First-principles data

When chalcopyrite copper iron diselenide is calculated with r²SCAN+rVV10, the calculated band gap Eg is 0.43 eV.